{"compound": "TiN", "space_group": "Fm-3m", "system": "cleavage through a sheet of F on N sites in the (100) plane, 2.79 F per nm² or 1 per 4 primitive cells of the plane, neutral cell, cut between atomic planes 2.12 Å apart, with Ti and N outermost on both sides", "method": "r2SCAN", "remark": "not checked against measurements", "change in unrelaxed cleavage energy per F atom with respect to the pristine crystal [eV]": -0.65, "theoretical cohesive strength for rigid-block separation [GPa]": 29.2, "relative change in peak traction with respect to the pure crystal [%]": -8.9}